Computed values

When a Be–Mg defect pair (BeAl–MgAl) in AlN (aluminium nitride) (charge 0, spin 1, about C1 symmetry, nucleus: N with 3 Al at 1.88 to 1.89 Å, with the most spin) is calculated with r2SCAN on HSE06 geometries (remark: in a test radical the isotropic part was over 25% off the all-electron value), the isotropic ¹⁴N hyperfine coupling a is 21.2 MHz and the axial ¹⁴N hyperfine coupling b (A∥ = a + 2b) is 17.2 MHz.